DFT results

hexagonal Ge1 N2 Zr1 (P-6m2) by DFT (LDA) (remark: doubtful) => DOS near EF (about ±0.2 eV) 0.290 states/eV per atom, ⟨vF⟩ 2.640 10⁵ m/s